DFT results

1. zinc-blende indium monophosphide, carbon on the phosphorus site, in the q = -1 charge state: r2SCAN d_C–In (4 nearest In) 2.24 Å, C–In stretching force constant for the 4 nearest In neighbors 7.0 eV/Å²